Simulation summary

am-SiO2 with a surface concentration of 4.1 Si-CH3 moieties per nm², surface O atom (bonded to Si, and to Hf of the adsorbate; 0.7 Å below the adsorbate-free surface's top heavy atom) beside reacted HfI4 (split into HfI3 (on O) and I (on Si)), adsorbate coverage of 0.69 per nm² / PBEsol ΔSCF on r2SCAN+rVV10 geometries (remark: its lab check passed, but had no case like this; one small patch, and a learned potential made the glass; other products may be lower) / O 1s core ionization energy (relative to the vacuum level of the surface with no adsorbate, calibrated using one experimental peak) 536.49 eV / O 1s CLS relative to the substrate component -0.81 eV